Compound, Symmetry, System, Method, Remark, Result
4H-SiC, "P63mc, hexagonal", "vanadium substituting for silicon neighboring a silicon monovacancy, 4H polytype, charge -2, spin 1/2, on the hexagonal site of Si and the quasi-cubic site of Si, about C1 symmetry, nucleus: C with 4 Si at 1.88 to 1.91 Å, 2.93 Å from the atom with the most spin", PBEsol on HSE06 geometries, the ground state is unsure, ¹³C Fermi contact term a 9.62 MHz; anisotropic ¹³C HFC A_aniso (A∥ = A_iso + 2A_aniso) 5.77 MHz; Voronoi spin population of the atom 0.050 electrons
cubic diamond (C), -, "substitutional arsenic dopant neighboring a carbon self-interstitial, charge 0, spin 1/2, about Cs symmetry, nucleus: C with 3 C at 1.33 to 1.40 Å, part of the defect and with the most spin", DD-PBE0 on HSE06 geometries, its atoms moved far from the named sites, ¹³C Fermi contact term a 72.0 MHz; anisotropic ¹³C HFC A_aniso (A∥ = A_iso + 2A_aniso) 78.2 MHz; Voronoi spin population of the atom 0.650 electrons
monoclinic ZrO2, -, "carbon substituting for oxygen neighboring chlorine substituting for oxygen, charge 0, spin 1/2, on the O site with 4 Zr at a mean 2.21 Å and the O site with 3 Zr at a mean 2.09 Å, about C1 symmetry, nucleus: C with 4 Zr at 2.20 to 2.31 Å and 1 Cl at 2.49 Å, part of the defect and with the most spin", HSE06, this charge is never the stable one, ¹³C Fermi contact term a 28.2 MHz; anisotropic ¹³C HFC A_aniso (A∥ = A_iso + 2A_aniso) 56.3 MHz; Voronoi spin population of the atom 0.655 electrons; s-projected spin magnetization within the atom's PAW sphere 0.015 electrons; p-orbital spin population in the atom's PAW sphere 0.325 electrons
beta-Si3N4, "P63/m, hexagonal", "carbon substituting for silicon neighboring hafnium substituting for silicon, charge -3, spin 1/2, about C1 symmetry, nucleus: C with 2 N at 1.38 to 1.42 Å and 1 Si at 1.93 Å, part of the defect and with the most spin", PBEsol on HSE06 geometries, -, ¹³C Fermi contact term a 50.0 MHz; anisotropic ¹³C HFC A_aniso (A∥ = A_iso + 2A_aniso) 45.5 MHz; Voronoi spin population of the atom 0.437 electrons
ferroelectric orthorhombic HfO2, -, "carbon substituting for oxygen neighboring nitrogen substituting for oxygen, charge 0, spin 1/2, on the O site with 4 Hf at a mean 2.18 Å and the O site with 4 Hf at a mean 2.18 Å, about C1 symmetry, nucleus: C with 1 N at 1.45 Å and 4 Hf at 2.18 to 2.57 Å, part of the defect and with the most spin", DD-PBE0 on HSE06 geometries, the electron may be partly the host's own, ¹³C Fermi contact term a 41.1 MHz; anisotropic ¹³C HFC A_aniso (A∥ = A_iso + 2A_aniso) 51.0 MHz; Voronoi spin population of the atom 0.542 electrons
alpha-Al2O3, R-3c, "C on Al's site next to Mg on Al's site, charge -1, spin 1/2, about C1 symmetry, nucleus: C with 3 O at 1.37 to 1.41 Å, part of the defect and with the most spin", r2SCAN on HSE06 geometries, in a test radical the isotropic part was over 25% off the all-electron value, ¹³C Fermi contact term a 586 MHz; anisotropic ¹³C HFC A_aniso (A∥ = A_iso + 2A_aniso) 85.2 MHz